Simulation summary

According to HSE06 on r²SCAN geometries, an O atom (bonded to 1 Ga and 3 Zn at 1.83 to 2.15 Å) in low-density a-InGaZnO₄ model with ρ = 5.24 g·cm⁻³ (pristine structure from quench run 4) (remark: such values missed their lab check; a learned potential made the glass) has a C_Q(¹⁷O) of 3.44 MHz.